Calculations on La$_{4}$BiNS$_{2}$ (Cmcm) with r2SCAN+rVV10 yield a states at the Fermi level per eV per atom of its element (La 5d) of 0.68, a states at the Fermi level per eV per atom of its element (La 4f) of 0.10, a states at the Fermi level per eV per atom of its element (Bi 6s) of 0.007, a states at the Fermi level per eV per atom of its element (Bi 6p) of 0.049, a states at the Fermi level per eV per atom of its element (N 2p) of 0.16 and a states at the Fermi level per eV per atom of its element (S 3p) of 0.038. Calculations on C$_{16}$H$_{14}$BaO$_{8}$ (C2/c) with r2SCAN+rVV10 yield an elastic constant (C44) of 5.3 GPa, an elastic constant (C55) of 11.1 GPa, an elastic constant (C66) of 6.4 GPa, an elastic constant (C15) of -11.5 GPa, an elastic constant (C25) of 1.4 GPa and an elastic constant (C35) of -5.9 GPa. With r2SCAN+U, we obtain for NiNb2Te2O10 (P-1) a mean spins with what they induce (Ni) of 2 μB. With r2SCAN meta-GGA, we obtain for LaZrTaN3 (P21/m) a unscreened plasma energy of free electrons of 2.84 eV, a least unscreened plasma energy over polarisations of 2.25 eV, a lowest plasmon of 13.87 eV, a sunlight absorbed by an opaque piece of 58 %, a daylight through a 10 nm film of 44 % and a width of hyperbolic range of 0.00 eV. Calculations on Sc$_{4}$RhCu$_{2}$Ga (R$\bar{3}$m) with r2SCAN meta-GGA (remark: metallic, and in good metals electrons carry most of the heat) yield a bulk over shear modulus of 2.24, a longitudinal sound speed of 5.37 km/s, a transverse sound speed of 2.84 km/s, a mean sound speed of 3.17 km/s, a Debye temperature of 365 K and a minimum lattice thermal conductivity of 0.92 W/(m K). Calculations on Sr$_{2}$CoCuN (P4/mmm) with r2SCAN meta-GGA yield a mean Bader charge (Sr) of 1.31 e, a mean Bader charge (Co) of 0.02 e, a mean Bader charge (Cu) of -1.09 e and a mean Bader charge (N) of -1.54 e. With r2SCAN+rVV10, we obtain for Y$_{2}$BiSe (R$\bar{3}$m) an interband ε2 (0.5 eV) of 15, an interband ε2 (0.75 eV) of 7.2, an interband ε2 (1 eV) of 11, an interband ε2 (1.25 eV) of 7.6, an interband ε2 (1.5 eV) of 6.8 and an interband ε2 (2 eV) of 6.7. With r2SCAN+rVV10, we obtain for GST (Cm) a states at the Fermi level per eV per atom of its element (Ge 4s) of 0.015, a states at the Fermi level per eV per atom of its element (Ge 4p) of 0.008, a states at the Fermi level per eV per atom of its element (Sb 5s) of 0.006, a states at the Fermi level per eV per atom of its element (Sb 5p) of 0.026, a states at the Fermi level per eV per atom of its element (Te 5s) of 0.002 and a states at the Fermi level per eV per atom of its element (Te 5p) of 0.028. With r2SCAN meta-GGA, we obtain for MoMnCo$_{2}$ (P4/mmm) a wavelength (dip in reflectance) of 720 nm and a reflectance (dip in reflectance) of 52 %. Calculations on ordered RhSI$_{0.5}$Br$_{0.5}$ (Cm) with r2SCAN+rVV10 yield an electron mass within layers of 0.36 m_e, an electron density of states mass of 0.77 m_e, an effective density of conduction states at 300 K of 1.7e+19 per cm³, a distance to the next conduction band of 0.64 eV, a hole mass of 1.4 m_e and a hole mass within layers of 1.3 m_e. Calculations on CsNiUSe$_{3}$ (Cmcm) with r2SCAN+rVV10 yield a states at the Fermi level of 0.32 per eV per atom. Calculations on NbFe$_{4}$B$_{2}$ (Cmmm) with r2SCAN meta-GGA yield a reflectance (450 nm) of 52 %, a reflectance (550 nm) of 56 %, a reflectance (633 nm) of 59 % and a reflectance (650 nm) of 60 %.